formula  space group  case  functional  remark  result
amorphous Al2O3 with 7.2 OH per nm²  -  reaction butanal → butanal* (bound by its C and its O), 1.11 nm² cell, gas at 10 Pa  transition-state theory on rev-vdW-DF2//r²SCAN+rVV10  this method missed its lab check on sticking probabilities; includes a surface proton's move; one patch of a glass that a learned potential made; the slab has a lower form; with estimated vibrations  log10(k/s⁻¹) from the adsorbed state at 250 °C 7.1
cubic indium sesquioxide  -  Al(In), neutral defect on the S6 indium site  DFT (PBEsol)  -  Al self-force constant along the softest principal axis 10.2 eV/Å²; intermediate principal value of the onsite force-constant tensor Φii of the aluminum atom 13.0 eV/Å²; on-site force constant of Al along the stiffest direction 13.0 eV/Å²
Mo(CO)6/Mo(321) adsorption system  -  -  detailed balance with unit sticking on rev-vdW-DF2  this method missed its lab check on binding energies; some starts fell apart, so it may be short-lived  log10(kd/s⁻¹) for desorption at 200 °C -37.9; log10(kd/s⁻¹) for desorption at 300 °C -27.8; log10(kd/s⁻¹) for desorption at 400 °C -20.7
W_Cu defect 3.6 Å below the Cu(100) surface  -  -  rev-vdW-DF2  this method missed its lab check on pure metals  ΔE_sub (W from W(s), Cu to Cu(s)) 2.13 eV; segregation energy E_seg with respect to the same type of site at a depth of 5.4 Å (negative if this site is favoured) 0.12 eV
a-Si3N4 with an areal density of 4.3 per nm² for NH2 and 4.3 per nm² for NH  -  reaction [C5H7O2]* + RuCpEt(CO)2 → [C5H7O2]Ru(C5H5)Et(CO)* + CO (RuCpEt(CO)2 = dicarbonyl(cyclopentadienyl)(ethyl)ruthenium) at a full inhibitor layer of acetylacetone (enol) (bound by Hacac + NH2* → C5H7O2* + NH3; 3.4 per nm²), 1.16 nm² surface unit cell  HSE06-D3(BJ)//r²SCAN+rVV10  not checked against measurements; an unconfirmed saddle; its edge-sharing tetrahedra may be unusually reactive; one patch of a glass that a learned potential made; the slab has a lower form  ΔETS (vs. separated reactants) 1.75 eV; activation barrier relative to the adsorbed state 2.40 eV
HZO  Pc  La(Zr), polar orthorhombic phase, Hf and Zr in alternate (001) planes, charge 0, spin 1/2, about C1 symmetry, nucleus: La with 8 O at 2.30 to 2.94 Å, part of the defect, 2.32 Å from the atom with the most spin  r²SCAN on HSE06 geometries  a lower, rearranged state exists  atomic spin population (Voronoi partitioning) 0.033 electrons
beta-gallia  C2/m  Te(O), 3-fold Ga-coordinated O site, mean distance 1.91 Å, total magnetic moment 1 μB for q = +3 and 0 μB for q = +2  HSE06 hybrid DFT  one charge is never the lowest (negative U); such values missed their lab check  full width at half maximum of the emission band at 0 K for electron capture at charge +3 0.47 eV
amorphous SiO2 with 4.1 OH per nm²  -  reaction OH* + Si(OH)(OtBu)3 → C12H27O4Si* + H2O (Si(OH)(OtBu)3 = tris(tert-butoxy)(hydroxy)silane), 1.45 nm² cell  ωB97M-V//r²SCAN+rVV10  r2SCAN+rVV10 missed its lab check on barriers; one patch of a glass that a learned potential made; the slab has a lower form  activation barrier relative to the adsorbed state 1.52 eV; ΔETS (vs. separated reactants) -0.04 eV
surface step TiI4* + AlH2* → AlH2I* + TiI3* on the aluminum-terminated (110) face of Al3Ti  -  -  rev-vdW-DF2  -  Ti–I distance in the transition state, breaking bond 3.76 Å; r(I···Al) of the newly forming bond in the transition structure 2.90 Å; absolute value of the transition-state imaginary frequency, frozen slab 32 cm-1; net Bader charge on the adsorbate in the activated complex -1.66 e; ZPE correction to the forward barrier -0.02 eV
Al(N(CH3)2)3F adsorbed on the Al/Rh-terminated RhAl(110) surface  -  -  rev-vdW-DF2  -  d(Al–F) in the adsorbate 1.69 Å
aqueous [Cu(C6H4N3)(H2O)4]⁺  -  square pyramidal, doublet, ligand bound by 1 ring N; ligand, in any protonation state: benzotriazole  B3LYP-D4/C-PCM with 12 explicit outer waters  -  Cu–N(ligand ring) bond length (mean) 1.972 Å; mean Cu–O(water) bond distance 2.081 Å; total number of HBs donated to the outer solvating waters 6; number of hydrogen bonds donated to the solute by outer-shell water molecules 4
pseudomorphic Os on Ag(100)  -  1 monolayer  r²SCAN+rVV10  -  work function 5.09 eV; shortest distance between the first layer and substrate Ag atoms 2.83 Å; Bader charge q per atom, first atomic layer -0.05 e; magnitude of the Hirshfeld spin moment per top-layer atom 2.01 μB; d-band center of the top layer relative to the Fermi level -0.98 eV